| compound | symmetry | theory | result |
|---|---|---|---|
| GaZn<sub>5</sub>Ca<sub>6</sub> | Cmmm | DFT (r2SCAN) | single-crystal elastic constant C44 36.7 GPa; single-crystal elastic constant C55 37.5 GPa; single-crystal elastic constant C66 15.9 GPa |
| La<sub>6</sub>SeS<sub>5</sub> | C2/m | r2SCAN+rVV10 | single-crystal elastic constant C11 138 GPa; single-crystal elastic constant C12 47.5 GPa; single-crystal elastic constant C13 69.5 GPa; single-crystal elastic constant C22 139 GPa; single-crystal elastic constant C23 70.1 GPa; single-crystal elastic constant C33 115 GPa |